Computed values

ZrTiS6 (space group #6), (001) facet; r2SCAN+rVV10; surface formation energy: 0.18 J m⁻²
Ge7Te8 (space group #225), (100) facet; DFT-r2SCAN; surface formation energy: 0.20 J m⁻²
(C2H6)(CH4)(HCl)2(PClF2) (space group P1), (011) surface; r2SCAN+rVV10 (remark: perhaps lowered by a distortion); surface formation energy: 0.09 J m⁻²
AgGaGeSiP4 (space group I-4), (102) surface; r2SCAN+rVV10; surface formation energy: 0.96 J m⁻²
HfTaAs2 (space group P-6m2), (21-30) surface; r2SCAN+rVV10; surface formation energy: 2.04 J m⁻²
Be2GeSiN4 (space group #82), (112) facet; DFT-r2SCAN (remark: may be polar); surface formation energy: 3.20 J m⁻²
Cs3AlBi2 (space group C2/m), (001) surface; r2SCAN+rVV10; surface formation energy: 0.21 J m⁻²
CoNiSi4 (space group P4/mmm), (201) surface, no spin; DFT-PBEsol; surface formation energy: 1.75 J m⁻²
Cs5RbIn2Bi2As2 (space group Cm), (100) surface; r2SCAN+rVV10; surface formation energy: 0.17 J m⁻²
Sc2HfS5 (space group C2/m), (100) surface; r2SCAN+rVV10; surface formation energy: 0.36 J m⁻²
Sn3TeS5 (space group #24), (110) facet; r2SCAN+rVV10; surface formation energy: 0.41 J m⁻²
Nb3VO8 (space group #115), (201) facet; DFT-r2SCAN; surface formation energy: 1.02 J m⁻²
AgZn2AlTe4 (space group #121), (102) facet; DFT-r2SCAN; surface formation energy: 0.33 J m⁻²
TaAu2 (space group #191), (0001) facet; r2SCAN+rVV10; surface formation energy: 1.99 J m⁻²
Cu2HfSe3 (space group #12), (10-1) facet; DFT-r2SCAN; surface formation energy: 0.32 J m⁻²
TlBiTe2 (space group #194), (10-11) facet; r2SCAN+rVV10; surface formation energy: 0.40 J m⁻²
LiMoOBr2F3 (space group #2), (01-1) facet; r2SCAN+rVV10; surface formation energy: 0.16 J m⁻²
Mg2ZnN2 (space group #156), (11-20) facet; DFT-r2SCAN; surface formation energy: 1.24 J m⁻²
Ba2PbSbO6 (space group C2/m), (011) surface; DFT-r2SCAN; surface formation energy: 0.50 J m⁻²
NiB4O7 (space group #63), (100) facet; r2SCAN+U; surface formation energy: 0.92 J m⁻²
Ca2LaGeN (space group #127), (001) facet; DFT-r2SCAN; surface formation energy: 0.97 J m⁻²
SrCo2Ga3Al6 (space group #191), (21-31) facet, nonmagnetic calculation; DFT-r2SCAN; surface formation energy: 1.34 J m⁻²
NdAc3Be4O10 (space group #1), (1-10) facet; DFT-r2SCAN; surface formation energy: 1.32 J m⁻²
Sc2NiCu (space group #225), (211) facet, nonmagnetic calculation; r2SCAN+rVV10; surface formation energy: 1.78 J m⁻²
Sb2Se2S (space group R-3m), (0001) surface; r2SCAN+rVV10; surface formation energy: 0.16 J m⁻²
ScBr3 (space group R-3), (10-17) surface; r2SCAN+rVV10; surface formation energy: 0.22 J m⁻²
GaO (space group #58), (100) facet; DFT-r2SCAN; surface formation energy: 0.97 J m⁻²
AgGaGeSe4 (space group #82), (001) facet; r2SCAN+rVV10 (remark: may be polar); surface formation energy: 0.58 J m⁻²
A15 Mo3Ge, (310) facet; DFT-r2SCAN; surface formation energy: 2.66 J m⁻²
ZrSn2Se4 (space group #55), (100) facet; r2SCAN+rVV10; surface formation energy: 0.21 J m⁻²
Co5Ir (space group #189), (11-20) facet; DFT-r2SCAN; surface formation energy: 2.32 J m⁻²
Rb2HfO3 (space group #4), (210) facet; DFT-r2SCAN (remark: may be polar); surface formation energy: 0.70 J m⁻²